| Compound | Symmetry | Case | Theory | Remark | Result |
|---|---|---|---|---|---|
| aqueous-phase Si–O bond-breaking reaction between HCl and Si(OH)3-OH | - | microsolvated by 3 additional H2O, c(preassociated etchant) = 1 mol/L, associative path | LC-ωPBE-D3(BJ)/SMD//B3LYP-D4 | this method missed its lab check | ΔGRC relative to isolated reactants (T = 25 °C) 15.2 kJ mol⁻¹; ΔG‡(TS1) relative to separated reactants (Si–Cl formation + 2 H transfers, 25 °C) 59.0 kJ mol⁻¹; ΔG(INT) vs. separated reactants (adduct, 25 °C) 56.1 kJ mol⁻¹; free energy of the second transition state (Si–O bond breaking) relative to the isolated reactants at 25 °C 76.2 kJ mol⁻¹; relative free energy of the product complex (PC) at 25 °C, with the sum of the isolated reactants set to zero 39.5 kJ mol⁻¹ |
| clean Si(111)-2×2 with adatoms | - | band of the symmetric B-H stretch of BH3 bonded to Si (one mode per cell) at the reacting site after the step B2H6(g) → BH3* + BH3(g) (at an adatom and the nearest rest atom (bare Si and bare Si)), lateral cell size 1.5 nm² | r2SCAN+rVV10 | the product may have lower forms | harm. freq. 2378 cm-1; anharmonic wavenumber ν̃_anh (Morse approximation) 2271 cm-1; ω_harm (D in place of H) 1695 cm-1 |
| dissociation of adsorbed WOF3 into WF3* and O* on Si-terminated t-WSi2(112) (tetragonal) | - | - | harmonic transition-state theory on r2SCAN+rVV10//rev-vdW-DF2 | the same calculation in rev-vdW-DF2 missed its lab check on barriers; a much lower path may exist | log10 kf(200 °C) in s⁻¹ -3.0; log10 kf(300 °C) in s⁻¹ -0.3; log10 kf(400 °C) in s⁻¹ 1.7 |
| PtSi | Pnma | N substituting for Pt in an off-center position | PBEsol | the crystal distorts easily, so it may depend on the cell | Ω_rel (supercell size: 192 sites) -2.6 Å3; distance from the point-defect atom to the closest silicon atom 1.73 Å; off-center displacement of the N defect atom 1.23 Å; Bader net charge of the nitrogen atom forming the defect -2.28 e |